Task: estimate the r²SCAN-L result for AsBi$_{3}$Se$_{6}$ [R3m].
Answer: m$_{e}$* 0.21 m_e

Task: estimate the r²SCAN+D4 result for Cd$_{3}$MgSTe$_{3}$ [R3m].
Answer: m$_{e}$* 0.16 m_e

Task: estimate the TASK result for tetragonal ordered Rb1.5K0.5Se [P-4m2].
Answer: m$_{e}$* 0.41 m_e

Q: What does DFT-HSE06 give for SrAg2GeS4 [I222]?
A: The m$_{e}$* is 0.25 m_e.

Q: What does vdW-DF-cx give for MgCd2ZnSe4 [Pmm2]?
A: The m$_{e}$* is 0.11 m_e.

Task: estimate the DFT-r2SCAN result for BaIn$_{2}$Se$_{3}$Te [C2].
Answer: m$_{e}$* 0.34 m_e

Task: estimate the rVV10 result for S$_{2}$SeSn$_{2}$TeZn$_{2}$ [Pm].
Answer: m$_{e}$* 0.26 m_e

Q: What does optB86b-vdW give for Cu$_{4}$O$_{4}$SSc$_{4}$Se$_{3}$ [P4mm]?
A: The m$_{e}$* is 1.75 m_e.

Task: estimate the optB86b-vdW result for Al$_{3}$As$_{2}$GaSeSn [Cm].
Answer: m$_{e}$* 0.09 m_e

Task: estimate the r²SCAN+D3(BJ) result for H$_{4}$In$_{3}$S$_{4}$Tl [P1].
Answer: m$_{e}$* 0.33 m_e

Q: What does DFT-PBEsol give for BaCu$_{2}$HfSe$_{4}$ [I222]?
A: The m$_{e}$* is 0.48 m_e.

Task: estimate the rVV10 result for HfS$_{8}$Zr$_{3}$ [Pm] (remark: doubtful).
Answer: m$_{e}$* 0.56 m_e